DD-PBE0 on HSE06 geometries gives S on As's site next to a vacancy of Ga in zinc-blende GaAs in F-43m (charge 0, spin 1, about Cs symmetry, nucleus: As with 3 Ga at 2.44 to 2.47 Å, 3.61 Å from the atom with the most spin) (remark: the ground state is unsure) a ⁷⁵As nuclear quadrupole coupling constant of 43.5 MHz and a ∫(ρ↑ − ρ↓) dV over the atom's Voronoi cell of 0.242 electrons.